DFT results

Formula; Space group; System; observed; Method; Band gap in RPBE [eV]
HfZr₂Se₄; Pnnm, no. 58; compare: mixture; -; RPBE; 0.00
BN; F-43m; compare: structure; band gap 6.4 eV (cubic); RPBE; 4.48
CuNiF7; P-1; compare: mixture; -; RPBE; 0.00
δ-YH2; Fm-3m; compare: elements; -; RPBE; 0.00
Ta₂NiH₃; Cc, no. 9; compare: mixture; -; RPBE; 0.00
Y₂BiSe; P6₃/mmc, no. 194; compare: mixture; -; RPBE; 0.00
LiLuO2; I41/amd; compare: structure; -; RPBE; 3.87
CsRbAu₂; R3̄m, no. 166; compare: mixture; -; RPBE; 2.57